formula; symmetry; system; experiment; method; remark; ionization energy [eV]
ZnCd2SeTe2(010) surface; Cmc2_1; 7.6 Å film; -; WC; -; 5.5
Yb2OS2; P21/c; (010) surface, 13.4 Å film; -; GAM; 4f levels left out; 5.8
SnLa2SrO6(001) surface; P2_1/c; 9.0 Å film; -; hybrid DFT (HSE06); -; 5.9
zinc-blende CdSe; F-43m; (110) surface, 6.5 Å film; CdSe (phase not stated): ionisation energy 6.62 eV (single crystal, (110) face, 1x1 surface); DFT (LDA); -; 5.7
lithium hexachlorohafnate; R-3; 2D slab, 3 layers; -; HSE06+D3; -; 9.1
Bi2Sc2Sb2Te9; -; 2D slab; -; MS1; -; 5.2
Sn2SiGe3; I-4m2; (100) surface, 8.4 Å film, hydrogen-capped; -; DFT (r2SCAN); -; 4.5
SbAsO3; -; neutral vacant antimony site (Va_Sb) in a sheet, 30-atom cell; -; MGGAC; doubtful; 7.1
InLaPo2(110) surface; Amm2; 9.7 Å film; -; hybrid DFT (HSE06); -; 3.8
Ga4HgSb4Te(11-20) surface; R3m; 4.4 Å film; -; DFT (PBEsol); -; 4.9
KRhSe2; P-3m1; (10-10) surface, 6.6 Å film; -; TASK; -; 4.2
CaBi2O4; Fdd2; (010) surface, 6.0 Å film; -; DFT (PBEsol); -; 5.4
ordered K0.5Na0.5RuO3(001) surface; C2/c; 13.7 Å film; -; hybrid DFT (HSE06); "not the ground state; doubtful: the cells may be in different spin or electronic states, so their differences needn't come from the stated change"; 6.1
TaNaBr6; C2/m; 2D slab, 1 layer; -; r2SCAN+D3(BJ); -; 7.2
TlAsTe2(11-20) surface; R3m; 10.4 Å film; -; hybrid DFT (HSE06); -; 4.9
Rb2SrSnTe4; I-42m; (001) surface, 11.9 Å film; -; hybrid DFT (HSE06); -; 5.5